First-principles data

Calculations on Cu$_\text{Mg}$ in MgHf$_2$N$_3$I [P4/mmm] (1 out of 4) with PBE (remark: doubtful) yield a density of states within about 0.4 eV of the Fermi energy of 0.195 states/eV per atom.